DFT results

We ran G0W0+BSE on K2MgC2O6 (R-3m) and found that its binding energy of the lowest direct exciton is 2.643 eV and its refractive index at 589 nm with excitons is 1.611.